Simulation summary

crystal, space group, system, method, remark, result
ordered Ga0.25In0.75N, Pmn21, -, DFT (r2SCAN), -, lowest optical phonon at the zone centre (negative if imaginary) 87.37 cm⁻¹
La2NaS6Ta, P21/c, -, r2SCAN+D3(BJ)-ATM, doubtful: it includes the strain energy of another functional's geometry, formation energy -2.0 eV per atom
CSi5, P-6m2, uniaxially strained by -1% along [1-100], MEAM (force field), -, "energy relative to the unstrained cell -0.986 meV/atom; uniaxial stress, positive in tension -2.497 GPa"
ordered Mg0.5Hg0.5O, R-3m, under 8 GPa, TM, -, volume 12 Å³ per atom
GaPd8, I4/mmm, -, GFN1-xTB (tight binding), -, volume 15 Å³ per atom
Al3Cu2Ir, Cmmm, -, vdW-DF3-opt2, -, formation energy -0.5 eV per atom
Al2Ir, Pmmm, -, DFT-LDA, -, volume 14 Å³ per atom
Ca2Cd3MgSb4, Cm, -, DFT (PBEsol), -, density 5.535 g/cm³; mean distance to the nearest neighbour 2.923 Å; lattice constant a 16.98 Å; lattice constant b 4.642 Å; lattice constant c 8.015 Å; β of the conventional cell 118.1 °